DFT results

Compound & Space group & Case & Functional & Mean nearest-neighbour (NN) distance of titanium for a coordination number of 12 [Å] \\
\hline
Y2HfTiC8 & Pmmm & m/n superlattice, m = 1, n = 1 & DFT (PBEsol) & 2.335 \\